Computed values

We ran r²SCAN on orthorhombic Hf$_{3}$CN$_{2}$ (space group Immm, no. 71) and found that its E$_{f}$ is -1.71 eV per atom.